Task: estimate the WC result for monoclinic ordered Mg0.5Zn0.5Se in Cm.
Answer: directionally averaged hole effective mass (harmonic mean) 0.351 m0

Task: estimate the HISS result for Ba2PdPtTe2 in Pc.
Answer: directionally averaged hole effective mass (harmonic mean) 0.248 m0 and mixing enthalpy with respect to I41md BaPdTe and I41md BaPtTe 0.766 meV per atom

Task: estimate the WC result for rhombohedral SrCaZrPbO6 in R3 (remark: doubtful).
Answer: directionally averaged hole effective mass (harmonic mean) 2.167 m0

Task: estimate the rVV10 result for triclinic ordered MoOBr3.5Cl0.5 in P1 (remark: doubtful).
Answer: directionally averaged hole effective mass (harmonic mean) 1.047 m0

Q: What does PBEsol give for rhombohedral Be2Cd3Se5 in R3m?
A: The directionally averaged hole effective mass (harmonic mean) is 0.268 m0, the G_VRH is 19.91 GPa, the E_Hill is 53.53 GPa, the C11 is 79.04 GPa and the C12 is 38.79 GPa.

Q: What does rMS-RPBEl give for LiTiRhPb in F-43m (remark: doubtful)?
A: The directionally averaged hole effective mass (harmonic mean) is 0.899 m0.

Task: estimate the r²SCAN result for monoclinic CaBi2S2O2 in Cm.
Answer: directionally averaged hole effective mass (harmonic mean) 1.219 m0 and highest Γ-point phonon frequency of the simulation cell 470.4 cm⁻¹

Q: What does MVS give for hexagonal GdSH in P6_3/mmc?
A: The directionally averaged hole effective mass (harmonic mean) is 0.198 m0 and the largest local magnetic moment (spin contribution) is 6.756 μ_B.

Task: estimate the PBEsol result for Cd3ZnS2Te2 in Pmm2.
Answer: directionally averaged hole effective mass (harmonic mean) 0.169 m0, G_VRH 17.29 GPa, E_Hill 46.74 GPa, Hill-averaged Poisson ratio 0.352 and longitudinal acoustic velocity (polycrystalline average) 3.731 km/s

Task: estimate the N12 result for Ca2Mg2PAsI2 in P2/m.
Answer: directionally averaged hole effective mass (harmonic mean) 0.331 m0

Task: estimate the r2SCAN+rVV10 result for orthorhombic GaScInN3 in Imm2.
Answer: directionally averaged hole effective mass (harmonic mean) 0.479 m0

Q: What does mBJ give for Pb4CdTe5 in I4/m?
A: The directionally averaged hole effective mass (harmonic mean) is 0.241 m0.